Computed values

GGA-PBEsol run on tungstenite (WS2) [P63/mmc, No. 194], nearest-neighbor C(S)–V(S) pair, 2H, lattice at experimental values, defect charge -1, symmetry Cs, approximately C3v finished: interatomic distance d_C–W from the defect C, averaged over 3 adjacent W atoms = 1.974 Å